Simulation summary

Within GW (G0W0 from PBE), lithium arsenide in P6/mmm, #191 is found to have a calculated energy gap of 1.8 eV.
Within DFT (PBEsol), CdZn4S5 in R3m is found to have a volume of 20 Å3/atom.